Task: estimate the r²SCAN result for B3NP2 (Imm2) (+3.6% uniaxial strain along [001]).
Answer: longest P–neighbour distance in the first coordination sphere 1.979 Å and mean ε_trans -0.587 %

Task: estimate the r²SCAN result for IrSbP (P21/c, monoclinic) (-1.5% biaxial strain in the (001) plane).
Answer: longest P–neighbour distance in the first coordination sphere 2.530 Å and out-of-plane strain normal to (001) 0.802 %

Q: What does r2SCAN+D3(BJ) give for POFCl2 (P21/c, monoclinic) (at 2 GPa)?
A: The longest P–neighbour distance in the first coordination sphere is 1.535 Å and the relative change in volume ΔV/V_0 is -12.37 %.

Task: estimate the HSE06 result for ordered In0.75Ga0.25P0.5As0.5 (Amm2, orthorhombic).
Answer: longest P–neighbour distance in the first coordination sphere 2.588 Å

Task: estimate the r²SCAN result for GaAl3N3P (Amm2, orthorhombic) (-0.5% uniaxial strain along [010]).
Answer: longest P–neighbour distance in the first coordination sphere 2.217 Å and mean ε_trans 0.129 %

Q: What does r²SCAN give for AgPS (Pnma, orthorhombic) (-2.4% biaxial strain in the (001) plane)?
A: The longest P–neighbour distance in the first coordination sphere is 2.406 Å and the out-of-plane strain normal to (001) is 2.538 %.

Task: estimate the r²SCAN result for SrCa5P3At3 (Cm, monoclinic) (at 4.5 GPa).
Answer: longest P–neighbour distance in the first coordination sphere 2.920 Å and relative change in volume ΔV/V_0 -10.03 %

Task: estimate the HSE06 result for ordered Ga0.5Al0.5BP2 (Amm2, orthorhombic).
Answer: longest P–neighbour distance in the first coordination sphere 2.308 Å